1. ZnHfMg(100) [P4/nmm], 8.0 Å thin film: HSE calculated band-gap energy 0.00 eV
2. GaCdAsS [R3m]: HSE E_form -0.61 eV per atom
3. MgCo5Ga4 [P4/mmm], (101) surface, 11.2 Å film: r²SCAN (remark: doubtful) E_vac − E_F 4.02 eV
4. Cu3BaO4 [Cmmm], Ge on the Cu site (site 2 of 2), 1 in every 12 substituted: r2SCAN+D3(BJ)-ATM (remark: doubtful: it includes the strain energy of another functional's geometry) substitution energy E_sub -0.20 eV
5. AlCuPtIr [F-43m], Au on the Pt site, 1 in every 8 substituted: r2SCAN+rVV10 electronic density of states near the Fermi level (within about 0.4 eV) 0.336 states/eV per atom
6. Al4Ga3LaO12 [Cm]: r²SCAN average volume per atom 11.5 A^3/atom
7. NiPtRhW(100) [I-4m2], 9.5 Å thin film: r²SCAN electronic density of states near the Fermi level (within about 0.2 eV) 0.962 states/eV per atom
8. GaVHf [Imma], W on the vanadium site, 1 in every 12 substituted: r²SCAN substitution energy E_sub 0.22 eV
9. Al3PAs2(010) [Imm2], 6.0 Å thin film: GGA-PBEsol ionisation energy 5.55 eV
10. Ga7P6As [Cm], neutral As-on-P antisite (site 6 of 6), 28 atoms per supercell: GW (G₀W₀@HSE06) calculated largest energy gap near the Fermi level 1.966 eV, calculated ε(lowest unoccupied) − ε(highest occupied) 1.966 eV
11. chalcopyrite ZnGeP2 [I-42d], Bi on the Ge site, 1 in every 16 substituted: r²SCAN calculated largest energy gap near the Fermi level 0.593 eV, calculated ε(lowest unoccupied) − ε(highest occupied) 0.000 eV; vs experiment: undoped ZnGeP2 (chalcopyrite, I-42d): band gap = 2.2 eV (298 K)
12. In5Ag2Sr, (010) thin film, thickness ≈ 12 Å, indices referred to the ordered cell, Tl substituted for the outermost In: GGA-PBEsol (remark: doubtful) electronic density of states near the Fermi level (within about 0.2 eV) 0.473 states/eV per atom